Simulation summary

Q: What does RPBE ΔSCF on r2SCAN+rVV10 geometries give for a surface Ru atom (bonded to H and 9 Ru, and to C of the adsorbate; level with the adsorbate-free surface's top heavy atom; one of 2 alike) beside reacted SiMe3F (split into C2H6FSi (on Ru) and CH3 (on Ru)) on bare Ru(0001) (coverage 0.99 per nm²) (remark: its lab check passed, but had no case like this; other products may be lower)?
A: The ruthenium 3d5/2 electron binding energy below the Fermi level after calibration against a single experimental peak is 279.78 eV and the Ru 3d5/2 relative binding energy (substrate line set to zero) is -0.21 eV.